Cu6GeZn5 (001) in P2/m, 6.4 Å thick film by vdW-DF3-opt1 → electron work function 4.9 eV
AsPdRu (110) in F-43m, 6.1 Å thick film by r²SCAN+SOC → electron work function 4.8 eV
AlIn6Mg5 (001) in Immm, 6.8 Å thick film by PBEsol → electron work function 4.0 eV
Th2NBiO in I-4m2, (100) surface, 8.1 Å film by r²SCAN → electron work function 3.0 eV
AlCo2Mo (110) in P4/mmm, 7.6 Å thick film by HISS → electron work function 4.5 eV
LiTl in Pm-3m, (110) surface, 12.1 Å film by mBEEF → electron work function 3.7 eV
TiPtNiZn in I-4m2, (100) surface, 7.6 Å film by r²SCAN+rVV10 → electron work function 4.6 eV
Co4Ni5 (100) in I4/mmm, 11.0 Å thick film by r²SCAN → electron work function 4.6 eV
Ag2Ca3Zn (101) in P4/mmm, 13.8 Å thick film by r²SCAN+SOC → electron work function 3.1 eV
O4RuW (100) in Cmmm, 10.2 Å thick film by PBEsol → electron work function 5.5 eV
Au3In3Sn2 (110) in Pmm2, 4.8 Å thick film by PBEsol → electron work function 4.5 eV
OPRhY (100) in P4/nmm, 3.9 Å thick film by r²SCAN → electron work function 4.6 eV